First-principles data

At the r²SCAN+D4 level, the neutral V$_{\mathrm{S}}$ defect (site 2 of 3) in NaAlP$_2$S$_6$ (Fdd2, #43) (40-atom cell, from the pure elements) shows a formation enthalpy of 1.78 eV.
According to DFT-PBEsol, F substituting for O (4-fold site) in M-type GdTaO4 (C2/c) (12.5% F) has an a-axis length of 6.945 angstrom, a unit cell dimension b of 11.10 angstrom, a lattice parameter c of 5.102 angstrom, a mean distance between the dopant and the closest atom of 2.131 angstrom and a change in average atomic volume of 2.553 %.
At the DFT-r2SCAN level, the Ge$_{\mathrm{P}}$ defect in Zn$_3$PBrI$_2$ (Pm, #6) (1 in 4) shows a substitutional energy of 2.29 eV.
According to r²SCAN+rVV10, a (010)-oriented GaAl$_4$P$_2$Sb$_3$ surface (Cm, #8) (4.2 Å film) (remark: doubtful: it includes the strain energy of another functional's geometry) has a surface formation energy of 0.67 J/m².